Task: estimate the hybrid DFT (HSE06) result for the complex formed by substitutional S on the N site and substitutional Zr on the Al site in wurtzite AlN (P6_3mc, No. 186) (charge -1, spin 1/2, about C1 symmetry, nucleus: Al with 4 N at 1.86 to 1.96 Å, 2.68 Å from the atom with the most spin) (remark: the ground state is unsure; the isotropic part lacks core polarization).
Answer: ²⁷Al isotropic hyperfine coupling constant -6.36 MHz and ²⁷Al anisotropic hyperfine constant b (A∥ = a + 2b) 2.58 MHz

Task: estimate the r²SCAN on HSE06 geometries result for the complex formed by substitutional F on the O site and substitutional F on the O site in alpha-Al2O3 (R-3c, No. 167) (charge -1, spin 1/2, about C1 symmetry, nucleus: Al with 5 O at 1.89 to 2.07 Å, 2.61 Å from the atom with the most spin) (remark: this charge is never the stable one; the isotropic part lacks core polarization).
Answer: ²⁷Al isotropic hyperfine coupling constant 580 MHz and ²⁷Al anisotropic hyperfine constant b (A∥ = a + 2b) 19.9 MHz